formula & case & method & remark & isotropic part of the nitrogen-14 hyperfine tensor [MHz] & ¹⁴N anisotropic hyperfine constant b (A∥ = a + 2b) [MHz] \\
\hline
2H-AlN & Zr dopant on an Al site next to a C dopant on a N site, charge -1, spin 1/2, about Cs symmetry, nucleus: N with 3 Al at 1.84 to 1.88 Å and 1 Zr at 2.09 Å, 2.09 Å from the atom with the most spin, mean of 2 alike & PBEsol on HSE06 geometries & rough, as it's sensitive to the k-mesh & 4.65 & 1.06 \\